DFT results

DFT (r2SCAN) gives Ba2LaPd9 (R-3m) a B_0 of 103 GPa.